Computed values

crystal	space group	functional	result
Cs2Tl2MgBr6	No. 12	r2SCAN+rVV10	m_h* along c 1.0 m_0; b-axis hole effective mass 1.2 m_0; hole effective mass perpendicular to the bc plane 3.4 m_0
Al2SnOCl6	No. 14	r2SCAN+rVV10	hole band mass in a direction inclined at 8° to [001] 15 m_0; b-axis hole effective mass 17 m_0
Y2Mo3O12	No. 15	r2SCAN	hole band mass in a direction inclined at 3° to [001] 4.2 m_0; b-axis hole effective mass 6.0 m_0; hole mass 3° off the bc-plane normal 7.8 m_0
KNaPdH4	No. 119	r2SCAN	m_h (∥ ab) 15 m_0; m_h* along c 1.8 m_0
C20H10F8O4	No. 2	r2SCAN+rVV10	effective hole mass along a direction 8° from the a axis 1.8 m_0; hole effective mass m_h* at 9° from the b* axis 3.0 m_0
Li3Ga(BO3)2	No. 2	r2SCAN	hole mass 7° off the bc-plane normal 3.8 m_0; hole effective mass m_h* at 7° from the b* axis 15 m_0
Fr2NiO2	No. 139	r2SCAN+U+rVV10	m_h (∥ ab) 16 m_0; m_h* along c 12 m_0
K6Na2MnW6O24·12H2O	No. 166	r2SCAN+U	m_h (∥ ab) 15 m_0; m_h* along c 10 m_0
ordered CsCuSe0.5S0.5	No. 38	r2SCAN+rVV10	hole effective mass along [100] 0.24 m_0; b-axis hole effective mass 5.0 m_0
LiBa5GaN3F5	No. 62	r2SCAN	b-axis hole effective mass 0.70 m_0; hole effective mass along [100] 8.6 m_0; m_h* along c 16 m_0
Ca4V2O9	No. 165	r2SCAN	m_h (∥ ab) 19 m_0
MgCd2O3	Cmc21	r2SCAN	hole effective mass along [100] 2.1 m_0; b-axis hole effective mass 2.2 m_0; m_h* along c 4.5 m_0